DFT results

A Hf atom (bonded to 5 O at 2.08 to 2.18 Å and 1 W at 3.15 Å; 4.3 Å from the defect's centre; 3.0 Å into the monoclinic HfO2(010) from the electrode's outer plane) at N on O's site (1.5 Å outside the electrode's outer plane) in a stack of W(110)-electrode/monoclinic HfO$_2$(010)/W(110)-electrode structure was studied in r2SCAN ΔSCF (remark: atoms' shifts narrowly missed their lab check; one small model of the interface; atoms move off their sites; a final state screened by an electron from the metal, up to 1 eV under the poorly screened one; the oxide's binding energies are probably too high), where its ΔBE (Hf 4f, Fermi-referenced solid minus vacuum-referenced HfF$_4$ gas) equals -8.91 eV.

Within LAK ΔSCF on r2SCAN geometries, a Hf atom (bonded to 1 H at 1.98 Å and 6 O at 2.06 to 2.29 Å; bonded to the added H; 2.7 Å into the monoclinic HfO2(010) from the electrode's outer plane) at interstitial H (1.6 Å into the monoclinic HfO2(010) from the electrode's outer plane) in a stack of (010)-oriented monoclinic HfO$_2$ between (110)-oriented molybdenum electrodes with an additional 5.6 oxygen atoms per square nanometre (remark: atoms' shifts narrowly missed their lab check; one small model of the interface; the oxide's binding energies are probably too high) is found to have a ΔBE (Hf 4f, Fermi-referenced solid minus vacuum-referenced HfF$_4$ gas) of -8.98 eV.